Simulation summary

Task: estimate the GGA-PBEsol result for a (10-10) film of Hf (about 11 Å thick, with Ta for the outermost Hf).
Answer: mean distance to the nearest neighbour 2.903 Å, height between the outermost atoms 8.041 Å and distance from a replaced site to the nearest atom of the rest of the film 2.809 Å

Task: estimate the revPBE+D3(BJ) result for a sheet of Mg4H2O5 in P-3m1 (1 layer).
Answer: hole mass (harmonic mean over directions) 0.782 m_e

Task: estimate the SevenNet-l3i5 (machine-learned potential) result for NiIr3 in #221.
Answer: shear modulus (Hill average) 110.9 GPa, Young's modulus (Hill average) 298.5 GPa, highest zone-centre vibration of the computed cell 180.6 cm⁻¹, energy of mixing from Ir and Ni in the Fm-3m structure 22.00 meV/atom, Poisson's ratio (Hill average) 0.346 and longitudinal speed of sound in a polycrystal 4.933 km/s

Q: What does PET-OMAD-S (machine-learned potential) give for a neutral rubidium monovacancy (V_Rb) in RbAu3O2 in #164 (supercell size: 36 atoms, reference: pure elements)?
A: The formation energy is 2.3 eV.

Task: estimate the GGA-PBEsol result for a neutral gallium-on-silver antisite (Ga_Ag) in AgGaSn2O6 in #146 (supercell size: 40 atoms, reference: pure elements) (remark: doubtful: it includes the strain energy of another functional's geometry).
Answer: formation energy -2.0 eV

Q: What does LDA give for a neutral tantalum-on-niobium antisite (Ta_Nb) in ordered TiTa0.5Nb0.5C2 in #160 (supercell size: 32 atoms, reference: pure elements) (remark: doubtful: it includes the strain energy of another functional's geometry)?
A: The formation energy is -0.1 eV.

Q: What does SCAN give for rock salt YbS(001) surface in #225 (film 17.0 angstroms in thickness) (remark: 4f levels left out)?
A: The ionization potential is 5.2 eV.

Q: What does MACE-MPA-0 (machine-learned potential) give for Te substituting for Sb in ZnSnSb2 in I-42d (1 in 16)?
A: The substitution energy is -0.2 eV.

Q: What does LDA give for the (100) surface of LaCo2Ge2 in I4/mmm (4.0 Å film)?
A: The calculated band gap is 0.0 eV.

Q: What does GGA-PBEsol give for substitutional phosphorus on the sulfur site (P_S) in a sheet of PtSSe (substituted fraction x = 1/12) (remark: doubtful)?
A: The work function is 5.7 eV.

In the lab, bulk MgF2 (P42/mnm) shows a band gap of 12.2 eV.
Task: estimate the r²SCAN result for rutile MgF2(110) surface (film 13.1 angstroms in thickness).
Answer: calculated smallest direct gap 6.890 eV

Q: What does GGA-PBEsol give for ordered In1.5Al0.5O3 in #8?
A: The volume is 13 Å³/atom.

Q: What does PBE+D3(BJ) give for a neutral niobium monovacancy (V_Nb) (site 3 of 3) in ordered Ta0.25Nb0.75S2 in #10 (calculated in a cell of 24 atoms)?
A: The density of states within about 0.4 eV of the Fermi level is 0.463 states/eV per atom.

Q: What does PBE+D3(BJ) give for 1T-HfSe2 in P-3m1?
A: The volume is 24 Å³/atom.

Task: estimate the GFN1-xTB (tight binding) result for substitutional gallium on the silicon site (Ga_Si) (site 3 of 3) in Si5CGe4 in #119 (20% Ga doping).
Answer: density of states within about 0.4 eV of the Fermi level 0.214 states/eV per atom

Task: estimate the GGA-PBE result for substitutional bismuth on the selenium site (Bi_Se) (next to 1 Sn and 2 Ti) in a sheet of TiSnSe4 (12.5% Bi doping).
Answer: density of states within about 0.4 eV of the Fermi level 0.284 states/eV per atom